{"formula": "aluminum antimonide", "sg": "F-43m", "case": "CTB on (111), a rotation twin, with 10×10²⁰ free electrons per cm³", "xc": "LDA on r²SCAN geometries", "remark": "not checked against measurements", "fault energy per unit area [mJ/m²]": 7.3}
{"formula": "indium phosphide", "sg": "F-43m", "case": "CTB on (111), a rotation twin, under 3% compressive strain along the plane's normal, counting the work against that constant stress", "xc": "r2SCAN", "remark": "not checked against measurements", "fault energy per unit area [mJ/m²]": 13.5}
{"formula": "titanium", "sg": "P6_3/mmc", "case": "(0001) I2 intrinsic stacking fault", "xc": "RPBE on r²SCAN geometries", "remark": "not checked against measurements", "fault energy per unit area [mJ/m²]": 295}
{"formula": "CuAu", "sg": "P4/mmm", "case": "anti-phase boundary on the (100) plane, with a shift of 1/2[011]", "xc": "LDA on r²SCAN geometries", "remark": "the same calculation in r2SCAN missed its lab check", "fault energy per unit area [mJ/m²]": 82.2}